Computed values

amorphous InGaZnO4, O atom (bonded to 3 In; 3.36 Å from the defect) at interstitial H (charge -1; as a hydroxyl; nearest metals Ga at 2.3 Å, In at 2.8 Å, In at 2.9 Å, In at 3.2 Å and In at 3.3 Å) / r2SCAN (remark: not checked against measurements; a learned potential made the glass; it may ionize in a larger cell; metals trap two of the electrons, and in HSE06 such forms are almost never as stable as charge +1; without the cell's charged background, about 0.2 eV higher per unit of positive charge; with the core hole its sign may differ) / initial-state O 1s binding-energy shift (relative to its element's mean in the defect-free film) -0.61 eV / initial-state O 1s binding-energy shift (relative to the same atom without the defect) -0.08 eV